First-principles data

| compound | symmetry | system | functional | remark | result |
|---|---|---|---|---|---|
| La2Pd4Al3Si | P-4m2 | +1.6% biaxial strain in the (100) plane | HSE | - | strain-induced change in total energy 3.893 meV/atom; avg. in-plane stress (+ = tension) 2.433 GPa |
| monoclinic As₄Ga₃In₅P₄ | #8 | +1.5% biaxial strain in the (010) plane, other dimensions held | r²SCAN | - | strain-induced change in total energy 5.478 meV/atom; avg. in-plane stress (+ = tension) 2.350 GPa |
| tetragonal CCrNNb | #123 | +2.4% biaxial strain in the (001) plane | SevenNet-l3i5 (machine-learned potential) | - | strain-induced change in total energy 22.82 meV/atom; avg. in-plane stress (+ = tension) 14.28 GPa |
| rhombohedral MoNb₂V₃ | #166 | -3% biaxial strain in the (0001) plane, other dimensions held | r²SCAN | - | strain-induced change in total energy 42.50 meV/atom; avg. in-plane stress (+ = tension) -15.44 GPa |
| orthorhombic Hf₂O₈TiV | #21 | -2% biaxial strain in the (100) plane | r²SCAN | doubtful | strain-induced change in total energy 4.353 meV/atom |
| rhombohedral graphite (carbon) | #166 | +1% uniaxial strain along [0001] | r²SCAN+rVV10 | - | strain-induced change in total energy 0.041 meV/atom; uniaxial stress σ (positive in tension) 0.396 GPa |
| orthorhombic ordered MgS₀.₂₅Se₀.₇₅ | #38 | +3.6% biaxial strain in the (001) plane, other dimensions held | PET-OMAD-S (machine-learned potential) | - | strain-induced change in total energy 19.01 meV/atom; avg. in-plane stress (+ = tension) 3.133 GPa |
| cubic Cs₂I₆Po | #225 | +1.5% biaxial strain in the (110) plane | optB88-vdW | - | strain-induced change in total energy 1.668 meV/atom; avg. in-plane stress (+ = tension) 0.364 GPa |
| InSb | Pmna | +3% uniaxial strain along [001] | r²SCAN | doubtful | strain-induced change in total energy 6.489 meV/atom |
| rhombohedral ordered AlAs₀.₇₅Sb₀.₂₅ | #160 | -1% uniaxial strain along [0001] | GFN1-xTB (tight binding) | - | strain-induced change in total energy 0.643 meV/atom; uniaxial stress σ (positive in tension) -0.920 GPa |
| tiemannite (mercury selenide) | - | +3.6% shear strain between [110] and [001] | MACE-MPA-0+D3(BJ) (machine-learned potential) | - | strain-induced change in total energy 2.178 meV/atom; τ_shear 0.656 GPa |
| Na2IrF6 | P-31m | +0.5% biaxial strain in the (0001) plane | MACE-MPA-0 (machine-learned potential) | - | strain-induced change in total energy 0.142 meV/atom; avg. in-plane stress (+ = tension) 0.315 GPa |
| anti-CdCl2-type cesium oxide | #166 | -1.5% biaxial strain in the (0001) plane | DFT-LDA | - | strain-induced change in total energy 1.793 meV/atom; avg. in-plane stress (+ = tension) -0.648 GPa |
| AlIn2GaP3Sb | Pm | +1.6% biaxial strain in the (001) plane, other dimensions held | r²SCAN | - | strain-induced change in total energy 6.544 meV/atom; avg. in-plane stress (+ = tension) 2.518 GPa |
| monoclinic C₃La₂Mo₂ | #12 | +3% biaxial strain in the (100) plane | r²SCAN | - | strain-induced change in total energy 14.23 meV/atom; avg. in-plane stress (+ = tension) 4.301 GPa |
| Sb2Sc2Se3Te3 | R3m | -1% biaxial strain in the (0001) plane | rev-vdW-DF2 | - | strain-induced change in total energy 1.692 meV/atom; avg. in-plane stress (+ = tension) -0.930 GPa |
| cubic Ca₆HfS₈ | #225 | +3% uniaxial strain along [111] | MACE-MPA-0 (machine-learned potential) | - | strain-induced change in total energy 4.946 meV/atom; uniaxial stress σ (positive in tension) 2.190 GPa |
| trigonal VWZn | #156 | +2% biaxial strain in the (11-20) plane | SevenNet-0 (machine-learned potential) | - | strain-induced change in total energy 10.45 meV/atom; avg. in-plane stress (+ = tension) 5.527 GPa |
| monoclinic As₃Mo₂ | #12 | +1.6% biaxial strain in the (001) plane | PET-MAD-S 1.6 (machine-learned potential) | - | strain-induced change in total energy 6.200 meV/atom; avg. in-plane stress (+ = tension) 3.467 GPa |
| monoclinic CaCdNb₄O₁₂ | #12 | -0.5% uniaxial strain along [010] | r²SCAN | - | strain-induced change in total energy 0.201 meV/atom; uniaxial stress σ (positive in tension) -0.913 GPa |
| zincblende cadmium selenide | - | +0.8% biaxial strain in the (110) plane | PET-OMAD-S (machine-learned potential) | - | strain-induced change in total energy 0.887 meV/atom; avg. in-plane stress (+ = tension) 0.617 GPa |
| orthorhombic CN₂NbW₂ | #38 | -3% uniaxial strain along [100] | MACE-MPA-0 (machine-learned potential) | - | strain-induced change in total energy 17.16 meV/atom; uniaxial stress σ (positive in tension) -17.36 GPa |
| tetragonal As₂MoNi₉ | #123 | +2.4% biaxial strain in the (110) plane | SevenNet-l3i5 (machine-learned potential) | - | strain-induced change in total energy 10.61 meV/atom; avg. in-plane stress (+ = tension) 5.981 GPa |
| orthorhombic La₂OsRhSi₄ | #38 | +2% uniaxial strain along [100] | PET-OMAD-S (machine-learned potential) | - | strain-induced change in total energy 3.598 meV/atom; uniaxial stress σ (positive in tension) 3.093 GPa |
| Ag3GeF7 | R3m | +3% uniaxial strain along [11-20], other dimensions held | GGA-PBEsol | - | strain-induced change in total energy 2.997 meV/atom; uniaxial stress σ (positive in tension) 2.432 GPa |
| α-niobium dioxide | - | +2.4% shear strain between [001] and [110] | r²SCAN | - | strain-induced change in total energy 1.939 meV/atom; τ_shear 2.207 GPa |
| wurtzite germanium carbide | #186 | -1.5% biaxial strain in the (0001) plane | DFT-LDA | - | strain-induced change in total energy 9.051 meV/atom; avg. in-plane stress (+ = tension) -8.252 GPa |
| trigonal Al₂CdO₆Sn | #164 | +1% biaxial strain in the (0001) plane | r²SCAN+D3(BJ) | - | strain-induced change in total energy 1.437 meV/atom; avg. in-plane stress (+ = tension) 1.490 GPa |
| tetragonal Pb₃Se₂SnTe₂ | #123 | +1.5% uniaxial strain along [110], other dimensions held | GGA-PBEsol | - | strain-induced change in total energy 2.668 meV/atom; uniaxial stress σ (positive in tension) 1.839 GPa |
| tetragonal In₂O₆Sr₃ | #139 | +1.5% biaxial strain in the (001) plane | MACE-MPA-0 (machine-learned potential) | - | strain-induced change in total energy 4.506 meV/atom; avg. in-plane stress (+ = tension) 2.870 GPa |
| monoclinic ordered Rb₀.₅Li₁.₅S | #12 | +0.75% biaxial strain in the (100) plane | r²SCAN | - | strain-induced change in total energy 0.019 meV/atom; avg. in-plane stress (+ = tension) 0.430 GPa |
| tetragonal AuCaGa₆ | #123 | +3% biaxial strain in the (001) plane | MACE-MPA-0 (machine-learned potential) | - | strain-induced change in total energy 5.940 meV/atom; avg. in-plane stress (+ = tension) 1.573 GPa |